DFT results

Within DD-PBE0 on HSE06 geometries, the point defect O_i in β-gallia (C2/m, no. 12) (charge -1, spin 1/2, about Ci symmetry, nucleus: Ga with 4 O at 1.81 to 1.86 Å, 6.06 Å from the atom with the most spin, mean of 2 alike) (remark: this charge is never the stable one; the isotropic part lacks core polarization) is found to have a ⁶⁹Ga isotropic hyperfine coupling of 4.27 MHz and a ⁶⁹Ga anisotropic hyperfine parameter b (A∥ = a + 2b) of 0.51 MHz.

Cu on Ga's site in wurtzite GaN (P63mc) (charge 0, spin 1, about Cs symmetry, nucleus: Ga with 4 N at 1.94 to 1.96 Å, 3.18 Å from the atom with the most spin) was studied in r²SCAN on HSE06 geometries (remark: the isotropic part lacks core polarization; in a test radical the isotropic part was over 25% off the all-electron value), where its ⁶⁹Ga isotropic hyperfine coupling equals -20.9 MHz and its ⁶⁹Ga anisotropic hyperfine parameter b (A∥ = a + 2b) equals 1.48 MHz.